Compound, Space group, Functional, Bulk modulus [GPa]
Sr5La5CuNi4O20, P1, r²SCAN, 150